DD-RSH-CAM+SOC predicts that monoclinic Ba2CN2Br2 (#12) has a calculated band gap of 6.40 eV.